Calculated properties

## W at the hcp Ru Σ13 (31-40)[0001] symmetric tilt boundary, substituted for the most compressed Ru atom, one solute atom per 0.83 nm² of grain boundary
r2SCAN results
remark: this method missed its lab check
energy of the segregated solute minus that of the solute on a substitutional site in bulk Ru: -0.14 eV